Calculated properties

near-interfacial V_O defect with one H atom added, a-La₂O₃ on a-SiO₂, 1.6 angstroms inside the SiO₂ (amorphous) from interface 1 | TASK (remark: one site in one model; a metastable level in HSE06; the passivant doesn't stay bonded at the defect; its depth differs with its charge; the same calculation in HSE06 missed its lab check) | (+1/0) charge transition level above the VBM of amorphous La₂O₃ 3.87 eV
near-interfacial V_O in an amorphous La₂O₃/HfO₂ bilayer, both layers amorphous, 4.9 Å deep in the a-La₂O₃ layer measured from interface 1, bonded to 4 La | HISS (remark: one site in one model; the glass itself may hold the carrier; the same calculation in HSE06 missed its lab check) | (0/-1) charge transition level above the VBM of amorphous La₂O₃ 4.92 eV | (-1/-2) charge transition level above the VBM of amorphous La₂O₃ 5.11 eV